DFT results

- Ge3HfF10 (Pmmm), on the lattice of Sn3HfF10: HSE06@PBE calculated E_g (direct) 4.519 eV
- WMoS2Te2, sheet, +4% biaxial strain in its plane: MS2 (remark: doubtful: the gap is so narrow that the bands may be crossed or inverted) calculated E_g (direct) 0.096 eV